First-principles data

Calculations on the reaction HF(g) → HF(surface, split or whole) on structurally rearranged, initially clean (001) face of monoclinic HfO₂ that has adsorbed 8.5 HF molecules per square nanometer (1.05 nm^2 surface supercell) with RPBE//r²SCAN+rVV10 (remark: not checked against measurements; a rebuilt layer, which a real surface needn't reach) yield a mean reaction energy between zero coverage and this coverage of -1.18 eV and a ΔEr averaged over the coverage interval starting at 5.7 nm⁻² and ending at this coverage of -0.72 eV. With RPBE//r²SCAN+rVV10, we obtain for the reaction HI(g) → I(surface) + 1/2 H2(g) on bare Al(110) following iodine adsorption, 1.1 × 10¹⁴ cm⁻² I added (0.90 nm^2 surface supercell) (remark: r2SCAN+rVV10 missed its lab check) a mean reaction energy between zero coverage and this coverage of -1.26 eV. Calculations on the reaction Cl(g) → Cl(surface) on Cl/InP(110) with 10.9 Cl atoms nm⁻² adsorbed on the originally clean surface (1.47 nm^2 surface supercell) with r²SCAN+rVV10 (remark: this method missed its lab check on metals; a rebuilt layer, which a real surface needn't reach) yield a mean reaction energy between zero coverage and this coverage of -3.03 eV. With RPBE//r²SCAN+rVV10, we obtain for the reaction H2O(g) → O(surface) + H2(g) on bare Cu(111) following oxygen adsorption, 13.7 × 10¹⁴ cm⁻² O added (0.66 nm^2 surface supercell) (remark: r2SCAN+rVV10 missed its lab check; a rebuilt layer, which a real surface needn't reach) a mean reaction energy between zero coverage and this coverage of 1.38 eV. With rev-vdW-DF2//r²SCAN+rVV10, we obtain for the reaction HCl(g) → HCl(surface, split or whole) on initially bare Ge(100), with buckled dimers (p(2×2)), after adsorbing 0.8 HCl per nm² (1.28 nm² cell) (remark: r2SCAN+rVV10 missed its lab check on metals) a mean reaction energy between zero coverage and this coverage of -1.58 eV. Calculations on the reaction H2O(g) → O(surface) + H2(g) on 2×1 dimer-reconstructed (100) face of Si₀.₅Ge₀.₅, with one H bonded to each dimer atom, once it has adsorbed 13.1 × 10¹⁴ O cm⁻² (1.23 nm^2 surface supercell) with rev-vdW-DF2//r²SCAN+rVV10 (remark: r2SCAN+rVV10 missed its lab check on metals; a rebuilt layer, which a real surface needn't reach; one random arrangement of the alloy) yield a mean reaction energy between zero coverage and this coverage of -1.27 eV. With r²SCAN+rVV10, we obtain for the reaction 1/2 I2(g) → I(surface) on I/NiAl(110) with 8.7 I atoms nm⁻² adsorbed on the originally clean surface (0.92 nm^2 surface supercell) (remark: this method missed its lab check; a rebuilt layer, which a real surface needn't reach) a mean reaction energy between zero coverage and this coverage of -1.40 eV and a ΔEr averaged over the coverage interval starting at 4.3 nm⁻² and ending at this coverage of -0.95 eV. With HSE06//r²SCAN+rVV10, we obtain for the reaction O(surface) + 2 HBr(g) → 2 Br(surface) + H2O(g) on initially bare bixbyite In₂O₃(111) surface after replacement of 0.6 O/nm² with Br (2 Br per O replaced) (1.78 nm^2 surface supercell) (remark: not checked against measurements) a mean reaction energy between zero coverage and this coverage of -3.29 eV. Calculations on the reaction O(surface) + Br2(g) → 2 Br(surface) + 1/2 O2(g) on initially clean w-ZnO(10-10) after exchanging 3.0 O per nm² for 2 Br each (1.34 nm^2 surface supercell) with HSE06//r²SCAN+rVV10 (remark: not checked against measurements; a rebuilt layer, which a real surface needn't reach) yield a mean reaction energy between zero coverage and this coverage of -0.97 eV. With RPBE//r²SCAN+rVV10, we obtain for the reaction H(surface) + HBr(g) → Br(surface) + H2(g) on Si(100)-(2×1), with one H on each dimer atom, after replacing 6.8 H per nm² by Br (1.18 nm² cell) (remark: r2SCAN+rVV10 missed its lab check on metals) a mean reaction energy between zero coverage and this coverage of -0.56 eV and a ΔEr averaged over the coverage interval starting at 5.1 nm⁻² and ending at this coverage of -0.40 eV. Calculations on the reaction HF(g) → HF(surface, split or whole) on fluorinated monoclinic ZrO₂(001), with 7.5 bridging F per nm², after adsorbing 5.6 HF per nm² (1.07 nm^2 surface supercell) with r²SCAN+rVV10 (remark: not checked against measurements; a rebuilt layer, which a real surface needn't reach) yield a mean reaction energy between zero coverage and this coverage of -1.51 eV and a ΔEr averaged over the coverage interval starting at 3.7 nm⁻² and ending at this coverage of -1.38 eV. Calculations on the reaction S(g) → S(surface) on bare Ir(111) following sulfur adsorption, 5.2 × 10¹⁴ cm⁻² S added (0.76 nm^2 surface supercell) with rev-vdW-DF2//r²SCAN+rVV10 (remark: r2SCAN+rVV10 missed its lab check) yield a mean reaction energy between zero coverage and this coverage of -5.47 eV. Calculations on the reaction F(g) → F(surface) on bare Mo(100) following fluorine adsorption, 15.2 × 10¹⁴ cm⁻² F added (0.79 nm^2 surface supercell) with RPBE//r²SCAN+rVV10 (remark: r2SCAN+rVV10 missed its lab check; r2SCAN+rVV10's magnetism here may be an artefact) yield a mean reaction energy between zero coverage and this coverage of -4.52 eV. With r²SCAN+rVV10, we obtain for the reaction H(g) → H(surface) on initially bare Ru(0001), after adsorbing 4.0 H per nm² (0.76 nm² cell) (remark: this method missed its lab check) a mean reaction energy between zero coverage and this coverage of -3.05 eV. With r²SCAN+rVV10, we obtain for the reaction 1/2 N2(g) → N(surface) on N/RuAl(110) with 16.0 N atoms nm⁻² adsorbed on the originally clean surface (1.00 nm^2 surface supercell) (remark: this method missed its lab check; a rebuilt layer, which a real surface needn't reach; r2SCAN+rVV10's magnetism here may be an artefact) a mean reaction energy between zero coverage and this coverage of -0.54 eV and a ΔEr averaged over the coverage interval starting at 12.0 nm⁻² and ending at this coverage of -0.43 eV. Calculations on the reaction 1/2 H2(g) → H(surface) on initially bare amorphous-phase InGaZnO₄ after a surface uptake of 5.2 × 10¹⁴ H atoms/cm² (1.16 nm^2 surface supercell) with RPBE//r²SCAN+rVV10 (remark: not checked against measurements; a rebuilt layer, which a real surface needn't reach; one patch of a glass that a learned potential made) yield a mean reaction energy between zero coverage and this coverage of -0.41 eV and a ΔEr averaged over the coverage interval starting at 3.4 nm⁻² and ending at this coverage of 0.17 eV.